Simulation summary

At the rev-vdW-DF2 level, distorted cubic TaN(100), bare, with adsorbed CF (molecularly adsorbed at 0.65 per nm²) (remark: distant slab atoms move, so it may depend on the cell's size; the thin slab distorts; the surface is metastable, as it has a lower form; at best metastable, as a reacted form is lower in r2SCAN+rVV10) shows a min. d(C–Ta), adsorbate C to surface Ta of 2.19 Å. At the rev-vdW-DF2 level, CH3 on Al3Ta(110) with Al termination and an Ta precoverage of 17.9 per nm² (lateral cell area: 1.4 nm²) shows a minimum bond length from adsorbed-species carbon to surface tantalum of 2.31 Å and a d_max(C-H) within the adsorbate of 1.13 Å.